First-principles data

At the HSE06 level, diffusion of interstitial S in ordered Hf₀.₅Zr₀.₅O₂ (Pc) (an ordered alloy, path: the lowest for long-range travel along one line, charge +2) (remark: a rival form or path lies close; not checked against measurements) shows a pressure derivative of the migration barrier, dE_m/dP of 7.8 Å³, a dE_m/dε for in-plane biaxial strain, (001) plane (ε > 0 in tension) of -276 meV/% and a strain derivative of the migration barrier for uniaxial stress along [100] (tensile strain positive) of -139 meV/%.

According to CCSD(T)//ωB97X-D3(BJ), gaseous NbFCl3 (name: trichlorofluoroniobium) (remark: not checked against measurements) has an IP_vert of 8.11 eV, an adiabatic ionisation energy of 7.85 eV, a vertical electron affinity of 1.79 eV, an AEA of 2.32 eV and a vertical electron detachment energy of the anion of 2.74 eV.

According to r2SCAN, a Zn atom (bonded to 5 O; to 4 O without the defect; 3.16 Å from the defect) at interstitial H (charge -1; as a hydroxyl; nearest metals Ga at 2.2 Å, Ga at 2.5 Å, Ga at 2.7 Å, Zn at 2.8 Å and In at 3.0 Å) in non-crystalline InGaZnO₄ (remark: not checked against measurements; a learned potential made the glass; metals trap two of the electrons, and in HSE06 such forms are almost never as stable as charge +1; includes a lasting rearrangement of the glass; without the cell's charged background, about 0.2 eV higher per unit of positive charge; with the core hole its sign may differ) has a Zn 1s XPS binding energy shift (initial-state approximation) referenced to the mean of all Zn sites in the defect-free film of -0.80 eV and a Zn 1s BE shift (initial state only, same atom, defective minus pristine) of -0.29 eV.

According to r2SCAN ΔSCF on r2SCAN+rVV10 geometries, a C atom (in CF; bonded to F, and to N and Al of the surface) of reacted CF2 (split into CF (on Al and N) and F (on Al)) on pristine AlN (101̄0) facet (surface coverage 1.08 nm⁻²) (remark: not checked against measurements; other products may be lower) has an initial-state C 1s chemical shift referenced to C bonded to 2 F atoms in the free CF₂ molecule of -2.34 eV.

According to scalar-relativistic r2SCAN, an isolated pair of neutral Mo and La atoms (lowest electronic state found, classical scattering by the repulsive part of the potential, Mo striking La at rest, by laboratory energy) (remark: not checked against measurements) has a nuclear stopping cross-section S_n(E) at E = 169 eV of 424 eV Å², a nuclear stopping cross-section S_n(E) at E = 507 eV of 845 eV Å², a nuclear stopping cross-section S_n(E) at E = 1691 eV of 1590 eV Å² and a nuclear stopping cross-section S_n(E) at E = 5072 eV of 2590 eV Å².

At the ωB97M-V//r2SCAN+rVV10 with a CCSD(T) cluster correction level, the reaction SiH2CH3* + H* → SiH2* + CH4(g) (elimination from an adsorbed fragment; the group's CH3 leaves with the other site's H) at neighbouring atoms of two dimers in one row (Si-SiH2CH3 and Si-H) on 2×1-reconstructed Si(001), otherwise H-terminated (2.36 nm² surface cell) (remark: not checked against measurements; the path's product lies well above the lowest) shows a ΔE to the non-interacting products (reaction energy) of 2.79 eV, a reaction energy, final state = products on the surface before desorption of 2.63 eV and a product desorption energy of 0.15 eV.

At the PBE0-D3(BJ) level, the gas-phase reaction BH2(iBu) → BH + isobutane (remark: not checked against measurements) shows a reaction enthalpy at 298 K of 375.7 kJ/mol and a ΔS_rxn at 298 K and 1 bar of 123 J/(mol K).

According to PBEsol (partly with r2SCAN force constants) + T-matrix and Boltzmann transport, a C-on-Zr substitution (C(Zr)) in monoclinic zirconium oxide (P2₁/c) (neutral, C relaxed off the site, like an interstitial beside a vacancy, 1e20 defects/cm³, axes a < b < c) (remark: the same calculation in r2SCAN missed its lab check; the host's anharmonic force constants fit less well than usual) has a κ_ph (∥ a, 300 K) of 7.94 W/m·K, a phonon thermal conductivity in the b direction at 300 K of 9.20 W/m·K and a κ_lat normal to the ab plane at 300 K of 7.16 W/m·K.

At the rev-vdW-DF2 level, solid Ir(C15H27Si)(C6H10) (C15H27Si has SMILES Cc1c(C)c([Si](C)(C)C(C)(C)C)[c-](C)c1C, C6H10 has SMILES C=C(C)C(=C)C) (hypothetical molecular crystal, P1̄, primitive cell containing 2 f.u., structure prototype: the Rh analog) (remark: this method missed its lab check on differences between like compounds; this functional's sublimation energies depend on the pseudopotentials) shows a magnitude of the static lattice energy (vibrations neglected) of 126.8 kJ/mol, a heat of sublimation at 298 K (approximated as static energy − 2RT) of 121.8 kJ/mol, a crystal dissociation energy into unrelaxed monomers of 129.9 kJ/mol and a conformational energy change from the in-crystal to the relaxed gas-phase geometry of -3.1 kJ/mol.

According to PBE0-D3(BJ)/SMD//B3LYP-D4, the cleavage of the Ge–O bond by aqueous OH⁻ in the Ge(OH)F₂-OGe(OH)₃ cluster model of GeO₂ (3 additional explicit water molecules, 1 M etchant, associative pathway, not the lowest path found) (remark: this method missed its lab check) has a Gibbs free energy of activation ΔG‡ at 25 °C for the greatest climb from the reactants or any previously reached minimum of 57.9 kJ/mol.

At the transition-state theory on optB88-vdW//r2SCAN+rVV10 level, the reaction [C4H7O]* + Ru(PhEt)(Et-chd) → [C4H7O]Ru(PhEt)* + Et-chd (Ru(PhEt)(Et-chd) = (1-ethyl-1,4-cyclohexadiene)(ethylbenzene)ruthenium) at a full inhibitor layer of butanal (bound by butanal → C4H7O* + ½ H2; 5.6 per nm²) on TiN(100) (clean surface) (1.78 nm² surface unit cell, gas-phase pressure of 10 Pa) (remark: not checked against measurements; from a constrained structure, not a true saddle; its electronic state is in doubt; with estimated vibrations) shows an Arrhenius activation energy E_a with the adsorbed state as initial state, T = 250 °C of 5.10 eV and a log10 of the first-order rate constant for reaction of the adsorbed species, in s⁻¹, at 250 °C of -35.2.

According to PBEsol, Mn5Si3-type pentatitanium trisilicide has a lattice constant a of 7.4025 angstrom and a c lattice constant of 5.0698 angstrom. In the lab, Ti5Si3 (P63/mcm) shows a = 7.444, c = 5.143 Å (hexagonal).